Calculated properties

TiAl3 [I4/mmm], N migration by the interstitial mechanism, at the highest saddle for diffusion within the (001) plane, N next to 3 Al and 1 Ti by r2SCAN → ħω of N (softer of two modes perpendicular to the path, fixed host) 64 meV, higher N vibrational frequency ħω normal to the jump path in a rigid host lattice 80 meV
platinum dialuminide [Fm-3m, No. 225], bound N–vacancy pair, with the vacancy on the Pt site,, N coordinated by 4 Al by r2SCAN → smallest ħω of the three localized N modes in a rigid host lattice 37 meV, intermediate ħω of the three localized N modes in a rigid host lattice 58 meV, highest vibrational mode energy ħω of N (host atoms fixed) 58 meV
palladium [Fm-3m, No. 225], vacancy-trapped nitrogen, N coordinated by 5 Pd by r2SCAN (remark: run without spin, though r2SCAN would give the crystal moments) → smallest ħω of the three localized N modes in a rigid host lattice 60 meV, intermediate ħω of the three localized N modes in a rigid host lattice 60 meV, highest vibrational mode energy ħω of N (host atoms fixed) 60 meV
cobalt [P63/mmc, No. 194], N_i diffusion, FM state, at the energy maximum along the 3D migration path, N 4-fold coordinated to Co by RPBE → ħω of N (softer of two modes perpendicular to the path, fixed host) 81 meV, higher N vibrational frequency ħω normal to the jump path in a rigid host lattice 89 meV